Crystal & Case & Functional & Remark & net W GPC at 100 °C [atoms/nm²] \\
\hline
ABC-type thermal ALD of W on W(110) (A = W(CH$_{3}$)$_{6}$, B = O$_{2}$, C = H$_{2}$) & doses: 10 Pa for 2 s then 100 Pa for 10 s then 100 Pa for 10 s, with 5 s purges & a mean-field microkinetic model on rev-vdW-DF2 (worse than guessing on published processes) & this model missed its lab check; the model has no sink for the precursor's carbon, so any that stays limits growth; saturation is unsure, as dense layers rebuild the surface; self-limited growth, with solid W17O47 favoured & 2.2 \\